{"formula": "atomic O adsorbed on Ir(100)", "xc": "rev-vdW-DF2", "Bader charge on the adsorbate (net) [e]": -0.73, "ΔΦ (after minus before adsorption) at one adsorbate per 1.19 nm² [eV]": 0.07, "maximum harmonic vibrational wavenumber of the adsorbate [cm-1]": 526}